Computed values

* clinohedrite (CaZnSiO4·H2O): r2SCAN (remark: signs depend on the cell's orientation) ions' part of the Pockels coefficient (r23) 0.67 pm/V, ions' part of the Pockels coefficient (r51) -0.58 pm/V, ions' part of the Pockels coefficient (r11) -0.76 pm/V, ions' part of the Pockels coefficient (r13) -0.45 pm/V, ions' part of the Pockels coefficient (r42) 0.27 pm/V, ions' part of the Pockels coefficient (r62) -0.38 pm/V
* MgZn2Te3 (Cc): r2SCAN and r2SCAN+rVV10 (remark: signs depend on the cell's orientation) ions' part of the Pockels coefficient (r33) 0.06 pm/V, ions' part of the Pockels coefficient (r11) -0.07 pm/V, ions' part of the Pockels coefficient (r62) 0.07 pm/V, ions' part of the Pockels coefficient (r21) 0.01 pm/V, ions' part of the Pockels coefficient (r42) -0.06 pm/V, ions' part of the Pockels coefficient (r23) -0.02 pm/V
* MgZn3O4 (Pmn21): r2SCAN (remark: signs depend on the cell's orientation) ions' part of the Pockels coefficient (r33) -0.56 pm/V, ions' part of the Pockels coefficient (r13) 0.51 pm/V, ions' part of the Pockels coefficient (r23) 0.51 pm/V, ions' part of the Pockels coefficient (r42) 0.27 pm/V, ions' part of the Pockels coefficient (r51) 0.25 pm/V
* GeAs4Se8 (F-43m): r2SCAN and r2SCAN+rVV10 (remark: signs depend on the cell's orientation) ions' part of the Pockels coefficient (r41) 1.30 pm/V
* Ba2Y3Si2O8F5 (Pba2): r2SCAN (remark: signs depend on the cell's orientation) ions' part of the Pockels coefficient (r42) 0.65 pm/V, ions' part of the Pockels coefficient (r23) 0.53 pm/V, ions' part of the Pockels coefficient (r33) 0.92 pm/V, ions' part of the Pockels coefficient (r51) -0.12 pm/V, ions' part of the Pockels coefficient (r13) -0.04 pm/V
* monoclinic As1 Se2 (C2, #5): r2SCAN and r2SCAN+rVV10 (remark: signs depend on the cell's orientation) ions' part of the Pockels coefficient (r22) 12.5 pm/V, ions' part of the Pockels coefficient (r12) 2.68 pm/V, ions' part of the Pockels coefficient (r32) 0.85 pm/V, ions' part of the Pockels coefficient (r43) 0.59 pm/V, ions' part of the Pockels coefficient (r52) 0.23 pm/V, ions' part of the Pockels coefficient (r41) -0.05 pm/V
* orthorhombic SiO2 (silicon(IV) oxide) (C2221, #20): r2SCAN (remark: signs depend on the cell's orientation) ions' part of the Pockels coefficient (r41) 0.06 pm/V, ions' part of the Pockels coefficient (r63) 0.03 pm/V, ions' part of the Pockels coefficient (r52) 0.01 pm/V
* gamma-CaP2O6 (Cc): r2SCAN (remark: signs depend on the cell's orientation) ions' part of the Pockels coefficient (r23) 0.28 pm/V, ions' part of the Pockels coefficient (r53) 0.17 pm/V, ions' part of the Pockels coefficient (r11) -0.24 pm/V, ions' part of the Pockels coefficient (r42) -0.16 pm/V, ions' part of the Pockels coefficient (r21) -0.12 pm/V, ions' part of the Pockels coefficient (r51) 0.16 pm/V
* orthorhombic zinc(II) chloride: r2SCAN and r2SCAN+rVV10 (remark: signs depend on the cell's orientation) ions' part of the Pockels coefficient (r33) -1.71 pm/V, ions' part of the Pockels coefficient (r23) 1.31 pm/V, ions' part of the Pockels coefficient (r51) 1.16 pm/V, ions' part of the Pockels coefficient (r13) 0.91 pm/V, ions' part of the Pockels coefficient (r42) 0.50 pm/V
* tetragonal Ag1 Al1 Ge1 S4 (I-4, #82): r2SCAN (remark: signs depend on the cell's orientation) ions' part of the Pockels coefficient (r41) 1.63 pm/V, ions' part of the Pockels coefficient (r63) 0.69 pm/V, ions' part of the Pockels coefficient (r13) 0.45 pm/V, ions' part of the Pockels coefficient (r51) 0.30 pm/V
* PbSnTe2 (R3m): r2SCAN and r2SCAN+rVV10 (remark: signs depend on the cell's orientation) ions' part of the Pockels coefficient (r33) -15.7 pm/V, ions' part of the Pockels coefficient (r51) -5.47 pm/V, ions' part of the Pockels coefficient (r13) -3.41 pm/V, ions' part of the Pockels coefficient (r22) -0.08 pm/V
* cubic Bi1 Na3 O3 (I-43m, #217): r2SCAN (remark: signs depend on the cell's orientation) ions' part of the Pockels coefficient (r41) 0.16 pm/V
* cubic Ge1 Pt1 Zr1 (F-43m, #216): r2SCAN (remark: signs depend on the cell's orientation) ions' part of the Pockels coefficient (r41) -0.69 pm/V
* tetragonal Ag1 Al3 As2 Se2 (P-4m2, #115): r2SCAN (remark: signs depend on the cell's orientation) ions' part of the Pockels coefficient (r51) -0.24 pm/V, ions' part of the Pockels coefficient (r13) 0.20 pm/V
* BaMg2BiSb (P3m1): r2SCAN and r2SCAN+rVV10 (remark: signs depend on the cell's orientation) ions' part of the Pockels coefficient (r33) 0.06 pm/V, ions' part of the Pockels coefficient (r13) -0.54 pm/V, ions' part of the Pockels coefficient (r22) -0.03 pm/V, ions' part of the Pockels coefficient (r51) 0.01 pm/V
* hexagonal O8 Sn3 Zn2 (P63mc, #186): r2SCAN (remark: signs depend on the cell's orientation) ions' part of the Pockels coefficient (r33) 0.96 pm/V, ions' part of the Pockels coefficient (r51) -0.31 pm/V, ions' part of the Pockels coefficient (r13) -0.27 pm/V